Crystal & Space group & Case & Method & Remark & Result \\
\hline
the gas-phase dissociation InCl2(Me-amd)⁺ → InCl(Me-amd) + Cl⁺ & - & Me-amd: N,N'-dimethylacetamidinato & ωB97M-V//ωB97X-D3(BJ) & not checked against measurements & reaction energy for dissociation at 0 K 8.97 eV \\
bare AlN(10-10) & - & surface Al atom (bonded to 3 N, and to C of the adsorbate; 0.1 Å below the adsorbate-free surface's top heavy atom) beside intact adsorbed CO, coverage 1.08 per nm² & r²SCAN ΔSCF on r²SCAN+rVV10 geometries & its lab check passed, but had no case like this & XPS chemical shift of Al 2p3/2 from the substrate component 0.58 eV; Al 2p3/2 initial-state shift vs. the substrate line 0.38 eV; final-state (screening) contribution to the Al 2p3/2 binding energy shift from the substrate line 0.20 eV \\
SiOC(CF3)(CHC(CF3)(O)) adsorbed on Ir(211) & - & - & RPBE//rev-vdW-DF2 & the same calculation in rev-vdW-DF2 missed its lab check & ΔE_form against gas-phase H₂O, CH₄, SiH₄, HF and H₂ 8.67 eV \\
gaseous SiH2FCl⁻ & - & doublet, anion of: chlorofluorosilane & ωB97X-D3(BJ) & the ion is at best metastable & ZPE 0.516 eV; lowest normal-mode frequency (harmonic) 198 cm^-1; highest harmonic vibrational frequency 2144 cm^-1 \\
a-InGaZnO₄ (cooling rate 3 K/ps) & - & H atom (neighbours Ga at 1.66 Å (which has 3 O), In at 1.98 Å (5 O); nearest O at 2.63 and 2.69 Å) at an O vacancy holding two H (charge 0; as two H on metals; the missing O was bonded to 2 In and 1 Ga; nearest metals Ga at 1.9 Å, In at 2.0 Å, In at 2.5 Å, Zn at 3.1 Å and Ga at 3.4 Å) & HSE06 on r²SCAN geometries & such values missed their lab check, which had only other elements; a learned potential made the glass & ²H QCC (C_Q) 0.071 MHz; EFG asymmetry parameter η 0.33 \\
aqueous conversion of [Pb(C2H4NO2)(H2O)3]⁺ (roughly square pyramidal, singlet, ligand bound by 1 amine N and 1 carboxyl O) to [Pb(C2H4NO2)(H2O)]⁺ (trigonal pyramidal, singlet, ligand bound by 1 amine N and 1 carboxyl O) & - & balanced by liquid water; ligand, in any protonation state: glycinate & LC-ωPBE-D3(BJ)/SMD//B3LYP-D4 with no outer waters & not checked against measurements & ΔG°(25 °C) -13.6 kJ/mol \\
methylated amorphous SiO2 (a model of SiOCH), with 2.8 Si-CH3 and 1.4 OH per nm² & - & reaction O-H* + Ru(acac)2(CO)2 → O-Ru(acac)(CO)2* + Hacac (Ru(acac)2(CO)2 = bis(acetylacetonato)dicarbonylruthenium) at a full inhibitor layer of (dimethylamino)trimethylsilane (bound by SiMe3(NMe2) + H* → SiC3H9* + C2H7N; 0.7 per nm²), 1.45 nm² cell & HSE06-D3(BJ)//r²SCAN+rVV10 & not checked against measurements; from a constrained structure, not a true saddle; one patch of a glass that a learned potential made; the slab may have a lower form; the top may be a constrained point on the way into the layer & transition-state energy referenced to the reactants at infinite separation 1.19 eV; shift of the transition-state energy by the inhibitor, inhibited less uninhibited surface, each at its best site 1.13 eV \\
C at the (11-21)[1-100] symmetric tilt grain boundary in hcp Ru & - & most stable interstitial site, one solute atom per 0.84 nm² & r²SCAN & this method missed its lab check & solute binding energy relative to an interstitial site in bulk Ru, negative if bound -0.34 eV \\
amorphous In-Ga-Zn-O (In:Ga:Zn = 5:1:3) & - & O atom (bonded to 1 In and 3 Zn; 3.40 Å from the defect) at interstitial H (charge -1; as H on metal; nearest metals In at 1.8 Å, In at 2.1 Å, Zn at 2.3 Å, In at 3.2 Å and In at 3.3 Å) & LAK on r²SCAN geometries & such values missed their lab check; a learned potential made the glass; usually not the lowest form at this charge; includes a lasting rearrangement of the glass & nuclear quadrupole coupling constant C_Q of ¹⁷O -2.22 MHz \\
Cu & Fm3̄m, no. 225 & cleavage along the (210) plane, cut between atomic planes 0.80 Å apart & r²SCAN & - & cleavage stress σ at an opening of 1.4 Å (unrelaxed) 15.1 GPa; cleavage stress σ at an opening of 1.9 Å (unrelaxed) 9.35 GPa; cleavage stress σ at an opening of 2.6 Å (unrelaxed) 4.48 GPa; cleavage stress σ at an opening of 3.6 Å (unrelaxed) 1.34 GPa \\
Zn-doped tetragonal (P42/nmc) Hf₀.₅Zr₀.₅O₂ with Zn on 3.12% of cation sites and compensating vacancies on 1.56% of O sites & - & clamped to the polar phase's (111) plane at 0% biaxial strain, in its own lowest orientation, one quasi-random Zr16Hf15ZnO63 cell & PBEsol & the same calculation in r2SCAN+rVV10 missed its lab check & tr(ε^S)/3 (static, relative) 59.2; strain-clamped static relative permittivity normal to the film, c axis at about 55° to the normal 70.3; smallest principal static relative permittivity, strain-clamped 20.5; intermediate principal component of the static permittivity tensor (clamped) 65.5; greatest principal value of the static relative permittivity tensor at zero strain change 91.5 \\
HF/Si(100) at a coverage of 1.7 HF per nm², starting from the clean p(2×2) buckled-dimer surface & - & 1.18 nm² cell & HSE06//r²SCAN+rVV10 & r2SCAN+rVV10 missed its lab check on level shifts & E_HOMO of the slab (vs. vacuum level) -5.73 eV; LUMO level of the slab relative to vacuum -4.64 eV \\
gas-phase reaction In(OiPr)3 + H2O → In(OH)(OiPr)2 + iPrOH & - & - & ωB97M(2)//PBE0-D3(BJ) & not checked against measurements; the saddle lies below the separated products; the reactants first form a complex; the barrier from the reactants' complex may be much higher & enthalpy of activation, ΔH‡, at T = 298 K for a single step, with separated reactants as the zero of enthalpy -48.0 kJ/mol \\
WBr₂ + Cl⁻ channel of DEA to gaseous WClBr₂ & - & - & B2GP-PLYP-D3(BJ)//ωB97X-D3(BJ) & not checked against measurements & thermochemical threshold Eth(0 K) 0.99 eV \\
Ni3Bi2Se2 & C2/m & r2SCAN structure, axes c < b < a & HSE06 + Boltzmann transport with a constant relaxation time & the same calculation in r2SCAN missed its lab check on Hall coefficients for a constant mean free path & orientation-averaged normal Hall coefficient at 295 K (low field, negative for n-type conduction) 3.39 ×10⁻¹⁰ m³/C \\
the gas-phase dissociation GeBr4⁺ → GeBr3⁺ + Br & - & - & ωB97M-V//ωB97X-D3(BJ) & not checked against measurements & reaction energy for dissociation at 0 K 0.82 eV \\
coherent epitaxial V film on Pd(100) & - & - & RPBE & the same calculation in r2SCAN+rVV10 missed its lab check on wetting; the program warned about an electronic state; the slab's magnetism may be an artefact & wetting energy per atom for monolayer 1 (relative to unstrained bulk metal, negative if wetting is favorable) 0.38 eV; layer 2 addition energy per atom, relative to the equilibrium bulk metal -0.21 eV; layer 3 addition energy per atom, relative to the equilibrium bulk metal 0.11 eV; Δγ = (EML/sub − E_sub − N E_bulk)/A 0.77 J/m²; monolayer binding energy per adatom, relative to atoms in vacuum, for the first ML (> 0 if bound) 4.45 eV; energy per atom to bury the first monolayer beneath the top substrate layer -1.33 eV \\
transition state of the gas-phase reaction H2O + Si(OH)3(Si(OH)3) → SiH(OH)3 + Si(OH)4 & - & singlet path; second reactant: a molecular model of an oxygen vacancy, which is an Si-Si bond; surface modeled: silica & ωB97X-D3(BJ) & - & forming Si–O bond length 1.85 Å; Mayer bond order (MBO) of the Si–O bond being formed 0.66 \\
polar orthorhombic (Pca21) ZrO₂ with La on 6.25% of the cation sites and Nb on 6.25% of the cation sites & - & (001) film at -2% biaxial strain, one quasi-random Zr28La2Nb2O64 cell & LDA & not checked against measurements & calculated Eg (counting any defect levels) 3.1 eV \\
the reaction Al(N(CH3)2)3* → Al(N(CH3)2)2* + N(CH3)2* on Al-terminated Al3Ta(110) & - & - & rev-vdW-DF2 & this method missed its lab check & activation barrier relative to the adsorbed reactant 0.74 eV; apparent activation barrier, referenced to the gas-phase reactant -2.22 eV \\
I⁺ fragment ion production via e⁻ + CBr₂I → CBr₂ + I⁺ + 2e⁻ in the gas phase & - & - & r²SCAN-D4//ωB97X-D3(BJ) & not checked against measurements & thermochemical threshold Eth(0 K) 12.23 eV \\
Chevrel phase InMo₆Se₈ & - & r2SCAN structure & HSE06 & - & areal ballistic conductance for transport normal to the (0001) plane 0.180 ×10¹⁵ S/m²; areal ballistic conductance for transport normal to the (101̄0) plane 0.167 ×10¹⁵ S/m²; areal ballistic conductance for transport normal to the (112̄0) plane 0.168 ×10¹⁵ S/m²; areal ballistic conductance for transport normal to the (101̄1) plane 0.173 ×10¹⁵ S/m² \\
amorphous Ga-Zn oxide (Ga:Zn = 1:2) & - & Zn atom (bonded to 4 O; 2.91 Å from the defect) at an O vacancy holding one H (charge -1; as H on metal; the missing O was bonded to 2 Ga and 2 Zn; nearest metals Ga at 1.8 Å, Zn at 2.6 Å, Zn at 2.8 Å, Zn at 3.3 Å and Zn at 3.4 Å) & HSE06 on r²SCAN geometries & such values missed their lab check; a learned potential made the glass; metals trap two of the electrons, and in HSE06 such forms are almost never as stable as charge +1; includes a lasting rearrangement of the glass & ⁶⁷Zn C_Q 22.6 MHz \\
Si0.5Ge0.5(100)-(2×1), with one H on each dimer atom & - & etch step (*Ge)(*GeH)(*Si)SiH + HF(g) → (*Ge)(*GeH)SiHF + *SiH (HF breaking the Si-Si back bond), at the Si that starts bonded to H at 1.49, Si at 2.36, Ge at 2.40 and Ge at 2.45 Å, whose 2.36 Å bond breaks, 1.22 nm² cell & transition-state theory on rev-vdW-DF2//r²SCAN+rVV10 & r2SCAN+rVV10 missed its lab check on barriers; one random arrangement of the alloy & base-10 logarithm of the reaction rate in s⁻¹ per unoccupied site, starting from the gaseous reactant at 1 Torr and 25 °C -17.1; base-10 logarithm of the reaction rate in s⁻¹ per unoccupied site, starting from the gaseous reactant at 1 Torr and 250 °C -8.4; base-10 logarithm of the reaction rate in s⁻¹ per unoccupied site, starting from the gaseous reactant at 1 Torr and 600 °C -3.6; log10 k (k in s⁻¹, reaction from the adsorbed state, 25 °C) -11.0; log10 k (k in s⁻¹, reaction from the adsorbed state, 250 °C) -1.1 \\
outward diffusion of F at the Al/Co-terminated CoAl(110) surface & - & 1.5 F atoms/nm², from its most stable site up to 2.15 Å deep to that on the surface & rev-vdW-DF2 + harmonic transition-state theory & not checked against measurements & log₁₀[k(200 °C)/s⁻¹] 12.7; log₁₀[k(300 °C)/s⁻¹] 12.7; log₁₀[k(400 °C)/s⁻¹] 12.8 \\
NO on Rh(111) & - & - & RPBE//rev-vdW-DF2 & the same calculation in rev-vdW-DF2 missed its lab check on binding energies & harmonic free energy of adsorption at 10 Pa and 200 °C -0.76 eV; harmonic free energy of adsorption at 10 Pa and 300 °C -0.51 eV; harmonic free energy of adsorption at 10 Pa and 400 °C -0.26 eV \\
amorphous Ga-Zn-O with Ga:Zn = 5:1 & - & O atom (bonded to 2 Ga and 1 Zn; 3.99 Å from the defect) at interstitial H (charge +1; as a hydroxyl; nearest metals Ga at 2.5 Å, Zn at 2.6 Å, Ga at 2.8 Å, Ga at 3.4 Å and Zn at 3.5 Å) & r²SCAN & not checked against measurements; a learned potential made the glass; includes a lasting rearrangement of the glass; without the cell's charged background, about 0.2 eV higher per unit of positive charge; with the core hole its sign may differ & initial-state O 1s core-level binding energy shift relative to the O average in the defect-free film -0.30 eV; O 1s binding energy shift in the initial-state approximation, relative to the same atom without the defect -0.06 eV \\
AuAl₂ & Fm3̄m, no. 225 & interstitial O diffusion, at the highest saddle for diffusion in three dimensions, O next to 3 Al & r²SCAN & - & QTAIM atomic charge q(O) -1.60 e; QTAIM atomic basin volume of O 13.5 Å³ \\
antipolar orthorhombic Pbca Hf₀.₅Zr₀.₅O₂ with a silicon cation fraction of 6.25% & - & stress-free, one quasi-random Hf15Zr15Si2O64 cell & HSE06 on r²SCAN+rVV10 geometries & not checked against measurements & top of the occupied states relative to that of the polar Pca2_1 phase, anion-aligned 0.11 eV; conduction band edge relative to that of the polar Pca21 phase, with levels aligned at the anions -0.24 eV \\
aqueous-phase reaction of HF, aided by H₃O⁺, with the silicon nitride model compound Si(NH₂)₃-NHSiF₃ to break the Si–N bond & - & 3 further explicit waters, etchant at 1 mol/L, its parts already together, an alternative to the lowest path found, associative path & PBE0-D3(BJ)/SMD//B3LYP-D4 & this method missed its lab check; ωB97M-V's Si-N barriers are far below those from measured etch rates & overall free-energy barrier ΔG‡ (25 °C, largest climb from the reactants or any earlier minimum) 86.0 kJ/mol \\
amorphous In-Ga-Zn-O (In:Ga:Zn = 10:1:1) & - & O atom (bonded to 4 In; 2.79 Å from the defect) at interstitial H (charge -1; as H on metal; nearest metals In at 1.9 Å, In at 2.2 Å, In at 2.6 Å, In at 3.2 Å and In at 3.3 Å) & r²SCAN & not checked against measurements; a learned potential made the glass; usually not the lowest form at this charge; without the cell's charged background, about 0.2 eV higher per unit of positive charge; with the core hole its sign may differ & initial-state O 1s core-level binding energy shift relative to the O average in the defect-free film -0.23 eV; O 1s binding energy shift in the initial-state approximation, relative to the same atom without the defect 0.04 eV \\
Co(Me-amd)2 adsorbed on Co(0001) & - & Me-amd: N,N'-dimethylacetamidinate & detailed balance with unit sticking on rev-vdW-DF2 & this method missed its lab check on binding energies & log10 of the rate constant for desorption in s⁻¹ at 200 °C -11.3; log10 of the rate constant for desorption in s⁻¹ at 300 °C -5.0; log10 of the rate constant for desorption in s⁻¹ at 400 °C -0.5 \\